Q: What does MACE-MPA-0+D3(BJ) (machine-learned potential) give for monoclinic Th$_{2}$HfO$_{3}$I$_{6}$ (Cm)?
A: The formation energy is -2.39 eV per atom.

Q: What does r²SCAN+D3(BJ) give for monoclinic AsSI (P2$_{1}$/m)?
A: The formation energy is -0.32 eV per atom.